With r2SCAN molecular dynamics, we obtain for the recoil ejection of HfCl4 from the surface of a-HfO₂, initially bare, with O swapped for 2 Cl at 2.5 nm⁻² (12.88 eV recoil along the outward surface normal applied to HfCl₄ as a unit, bridging ligands included, 2 Hf-O and 4 Cl-Hf surface bonds, Hf 2.38 Å beneath the topmost atom, 1.19 nm² supercell, T = 0 K, single MD trajectory) (remark: may be off, as the trajectory didn't conserve energy well; a learned potential made the glass) an attractive force drawing HfCl₄ back to the surface after 20.04 fs of 7.10 eV/Å, an attractive force drawing HfCl₄ back to the surface after 41.04 fs of 7.07 eV/Å, an attractive force drawing HfCl₄ back to the surface after 71.04 fs of 3.95 eV/Å, an attractive force drawing HfCl₄ back to the surface after 107.04 fs of 2.66 eV/Å, an attractive force drawing HfCl₄ back to the surface after 155.04 fs of 1.44 eV/Å and an attractive force drawing HfCl₄ back to the surface after 215.04 fs of 0.49 eV/Å.